| compound | system | functional | remark | result |
|---|---|---|---|---|
| gaseous MoO(Me-amd) | name: (N,N'-dimethylacetamidinato)oxomolybdenum | G0W0@ωB97X-D3(BJ)//ωB97X-D3(BJ) | not checked against measurements | negative of the energy of occupied level 13 relative to vacuum, counted from the highest, degenerate levels grouped 12.6 eV; negative of the energy of occupied level 14 relative to vacuum, counted from the highest, degenerate levels grouped 12.6 eV; negative of the energy of occupied level 15 relative to vacuum, counted from the highest, degenerate levels grouped 14.1 eV; negative of the energy of occupied level 16 relative to vacuum, counted from the highest, degenerate levels grouped 14.5 eV; negative of the energy of occupied level 17 relative to vacuum, counted from the highest, degenerate levels grouped 14.9 eV; negative of the energy of occupied level 18 relative to vacuum, counted from the highest, degenerate levels grouped 15.2 eV |
| CdTe | substitutional Si impurity at the Cd site (Si_Cd) | DD-RSH-CAM | a further charge may be stable | most positive thermodynamically stable charge state 2 e; lowest stable defect charge state 0.00 e |
| interface between SiO₂ and Si(001) in model 3 | Si dangling bond (backed by three Si, a centre of the Pb family) near the interface, 0.9 Å into the Si from interface 1, total charge 0, reaction: Si-H + H2O → Si-OH + H2 | r²SCAN+rVV10 | one path at one site in one model; the reactants have a lower arrangement; not checked against measurements | forward barrier height 1.27 eV; reaction energy -0.51 eV |
| In-Ga-O in the amorphous phase (In:Ga at. ratio 1:5) | In atom (bonded to 5 O and 1 H; to 5 O without the defect; 2.17 Å from the defect) at an O vacancy with one H 3.0 Å away (charge -1; as H on metal; the missing O was bonded to 3 Ga; the metals nearest to the vacant site are Ga at 1.4 Å, Ga at 1.7 Å, Ga at 2.2 Å, Ga at 3.5 Å and Ga at 3.5 Å) | HSE06 on r²SCAN geometries | such values missed their lab check, which had only other elements; a learned potential made the glass; metals trap two of the electrons, and in HSE06 such forms are almost never as stable as charge +1; includes a lasting rearrangement of the glass | ¹¹⁵In quadrupolar coupling constant C_Q 232 MHz |
| subsurface interstitial B under the Si-terminated tetragonal WSi2(112) surface | 1.2 B atoms/nm², most stable site up to 2.15 Å deep | rev-vdW-DF2 | - | B z-coordinate relative to the top atoms of the clean slab (positive towards vacuum) -1.01 Å; B–Si nearest-neighbour distance 2.01 Å; B–W nearest-neighbour distance 2.44 Å; partial charge on B from Bader analysis -1.57 e |
| In-Zn-O in the amorphous phase (In:Zn at. ratio 1:1) | O atom (bonded to 1 In and 3 Zn; 3.60 Å from the defect) at interstitial H (charge +1; as a hydroxyl; nearest metals In at 2.6 Å, In at 2.7 Å, In at 2.8 Å, Zn at 3.0 Å and In at 3.1 Å) | HSE06 on r²SCAN geometries | such values missed their lab check; a learned potential made the glass | ¹⁷O quadrupole coupling C_Q (eQV_zz/h) 3.07 MHz |
| acid hydrolysis of the Si–O bond in SiF₃-OSn(OH)₃ (tin silicate cluster model) with H₃O⁺ in aqueous solution | 3 additional explicit water molecules, 1 M etchant, associative mechanism | ωB97M-V/SMD//B3LYP-D4 | this method missed its lab check; includes the metal's uptake of water; the metal may hold too few waters; forms with a further bridge, which can be much lower, were left out | ΔGRC relative to isolated reactants (T = 25 °C) -35.4 kJ mol⁻¹; free energy of TS1 (Si–O formation with H transfer) relative to the isolated reactants at 25 °C -7.1 kJ mol⁻¹; Gibbs energy change from the separated reactants to the first intermediate (adduct) at 25 °C -22.6 kJ mol⁻¹; second-intermediate free energy referenced to the free reactants (adduct, 25 °C) -21.7 kJ mol⁻¹; ΔG‡ for Si-O bond cleavage via TS3 measured from the separated reactants at 25 °C -6.6 kJ mol⁻¹; Gibbs free energy change from the separated reactants to the product complex at 25 °C -18.3 kJ mol⁻¹ |
| reaction Mo(N(CH3)2)4(g) + 17/6 AlH3(N(CH3)3)(g) → Mo(s) + 17/6 AlH2(N(CH3)2)(g) + 17/6 N(CH3)3(g) + HN(CH3)2(g) + 3/4 H2(g) + 1/12 N2(g) + 1/3 CH4(g) | - | RPBE//rev-vdW-DF2 | this method missed its lab check, putting depositions too far uphill | reaction energy from total electronic energies -1.35 eV; reaction Gibbs energy at 200 °C with all gaseous species at partial pressures of 1 bar -4.28 eV; reaction Gibbs energy at 300 °C with all gaseous species at partial pressures of 1 bar -4.85 eV; reaction Gibbs energy at 400 °C with all gaseous species at partial pressures of 1 bar -5.43 eV |